[r2SCAN+rVV10//rev-vdW-DF2] AlH(CH₃) adsorbed on the ZrAl₃(110) surface, D0₂₃ structure, Al-terminated (remark: the same calculation in rev-vdW-DF2 missed its lab check): formation energy (against Al(s) and CH4(g)) = -0.20 eV
[HISS] H interstitial near the Al₂O₃–Ge(001) interface, 2.2 Å into the amorphous Al2O3 from interface 2, the lower (001) face of Ge against Al2O3, bonded to 1 O at charge +1, bonded to 1 O at charge -1, Fermi level at the VBM of Ge, against H2 molecules (remark: one site in one model; the H stays a proton, with its electrons on the stack's own atoms; not checked against measurements): formation energy (charge 0) = 0.00 eV, formation energy (charge -1) = 0.39 eV
[rev-vdW-DF2] Al(dmap)I adsorbed on Al-terminated Ni2Al3(10-11), dmap: 1-dimethylamino-2-propoxide (remark: this method missed its lab check): formation energy (against Al(s), CH4(g), H2O(g), NH3(g), HI(g) and H2(g)) = 0.03 eV
[optB88-vdW//rev-vdW-DF2] atomic hydrogen adsorbed on the Al-terminated (110) surface of Al₃Ta with 4.3 preadsorbed C₂H₅ per nm², cell cross-section 1.4 nm^2 (remark: the same calculation in rev-vdW-DF2 missed its lab check on clean surfaces): formation energy (against H2(g)) = -0.36 eV, change in adsorption energy from the clean surface (positive if weaker) = -0.41 eV
[RPBE//rev-vdW-DF2] CHCHC adsorbed on Si/Ti-terminated Ti5Si3(0001) (remark: the same calculation in rev-vdW-DF2 missed its lab check; the program warned about an electronic state): formation energy (against CH4(g) and H2(g)) = 3.20 eV
[r²SCAN] an interstitial O2 molecule in amorphous In-Zn oxide (In:Zn = 1:2), at a site beside a void where it rests at charge 0 as a triplet O2 molecule, with O bonded to Zn at 2.44 Å, and O bonded to Zn at 2.21 Å, Zn at 2.38 Å, Fermi level at the conduction band minimum, against O2 gas (remark: a learned potential made the glass; not checked against measurements, and a related check on crystals missed; without dispersion; one site in one model): formation energy (charge -1) = 0.30 eV
[r2SCAN+rVV10//rev-vdW-DF2] NiCl adsorbed on Al/Ni-terminated NiAl(110) precovered with 3.2 CH3CH(CH2)CH3 per nm², 0.94 nm² cell (remark: the same calculation in rev-vdW-DF2 missed its lab check on clean surfaces): formation energy (against Ni(s), HCl(g) and H2(g)) = -0.64 eV, change in adsorption energy from the clean surface (positive if weaker) = -0.25 eV
[r2SCAN+rVV10//rev-vdW-DF2] Al(N(CH3)2)(iPr-amd) adsorbed on Al/Cu-terminated η2-CuAl(001) (axes b < c < a), iPr-amd: N,N'-diisopropylacetamidinate (remark: the same calculation in rev-vdW-DF2 missed its lab check): formation energy (against Al(s), CH4(g), NH3(g) and H2(g)) = 6.31 eV
[optB88-vdW//rev-vdW-DF2] COOH(ads) on Mo(110) with an initial EtCp coverage of 2.3 per nm², cell cross-section 1.75 nm^2 (remark: the same calculation in rev-vdW-DF2 missed its lab check on clean surfaces): formation energy (against H2O(g), CH4(g) and H2(g)) = 0.76 eV
[HISS] single Si vacancy in the near-interface region of Si₂N₂O on (001)-oriented Si, interface 2, 9.0 Å deep in Si, site with Si coordination number 4, μe at the VBM of Si, Si as the atomic reservoir (remark: one site in one model; a nearby site is lower; a lower state of another sort isn't counted; not checked against measurements): formation energy (charge +1) = 4.23 eV
[HSE] interstitial N near the interface of SiO2 on Si3N4, 1.7 Å into the amorphous SiO2 from interface 1, bonded to 3 Si at charge +1, bonded to 2 Si at charge -3, Fermi level at the VBM of amorphous Si3N4, against N2 molecules (remark: one site in one model; includes a wider rearrangement of the stack; the defect moves or rebonds away from this site; not converged with the cell's size; not checked against measurements): formation energy (charge +1) = 4.17 eV, formation energy (charge 0) = 4.06 eV
[HISS] Ge on Si's site near the interface of SiO2 on Si(001) (model 3), 1.6 Å into the amorphous SiO2 from interface 2, at a site bonded to 4 O, Fermi level at the VBM of Si, against Ge and Si (remark: one site in one model; not checked against measurements): formation energy (charge 0) = 3.90 eV
[HSE] oxygen vacancy near the Al₂SiO₅/GaN(0001) interface, 3.3 Å into the amorphous Al2SiO5 from interface 2, the N face, (000-1), of GaN against Al2SiO5, at a site bonded to 1 Al + 1 Si, Fermi level at the VBM of GaN, against O2 molecules (remark: one site in one model; not checked against measurements): formation energy (charge 0) = 5.82 eV
[HISS] near-interfacial V_O in an amorphous ZrO₂/Al₂O₃ bilayer, both layers amorphous, interface 1, depth 1.9 Å into a-Al₂O₃, first shell of 3 Al, Fermi energy at the a-ZrO₂ VBM, molecular O₂ as reference (remark: one site in one model; not converged with the cell's size; a lower structure may be missing; not checked against measurements): formation energy (charge +2) = -3.72 eV
[r²SCAN] interstitial O in amorphous InGaZnO4 of low density (5.53 g/cm³), at a site where it rests at charge 0 as a peroxide ion, with O bonded to Ga at 1.87 Å, Zn at 1.95 Å, and O bonded to Zn at 1.96 Å, Zn at 2.19 Å, Fermi level at the conduction band minimum, against ½O2 (remark: a learned potential made the glass; not checked against measurements, and a related check on crystals missed; a single hole may be bound too weakly; one site in one model): formation energy (charge -1) = -0.85 eV
[r2SCAN+rVV10//rev-vdW-DF2] SiH₃SiH₂SiH₂ adsorption on the Ru/Si-terminated CsCl-type RuSi(110) surface bearing 7.2 Cl per nm², cell cross-section 0.97 nm^2 (remark: the same calculation in rev-vdW-DF2 missed its lab check on clean surfaces; the surface itself rearranges; the layer rearranges into a higher form than its reference, and a lower one may exist): formation energy (against SiH4(g) and H2(g)) = -0.97 eV